Calculated properties

The vacancy–hydrogen complex (V_Al–H_i) in theta-Al2O3 (charge -1, spin 1/2, on the Al site with 4 O at a mean 1.77 Å, about Cs symmetry, nucleus: Al with 6 O at 1.87 to 1.97 Å, part of the defect, 3.56 Å from the atom with the most spin) was studied in DD-PBE0 on HSE06 geometries (remark: the isotropic part lacks core polarization), where its ²⁷Al isotropic hyperfine coupling constant equals -0.41 MHz and its ²⁷Al dipolar hyperfine coupling b (A∥ = a_iso + 2b) equals 0.44 MHz. The titanium–yttrium complex (Ti_Al–Y_Al) in wurtzite AlN (P63mc) (charge 0, spin 1/2, about Cs symmetry, nucleus: Al with 4 N at 1.87 to 1.91 Å, 2.95 Å from the atom with the most spin, mean of 2 alike) was studied in r2SCAN on HSE06 geometries (remark: the isotropic part lacks core polarization), where its ²⁷Al isotropic hyperfine coupling constant equals 3.03 MHz and its ²⁷Al dipolar hyperfine coupling b (A∥ = a_iso + 2b) equals 0.53 MHz.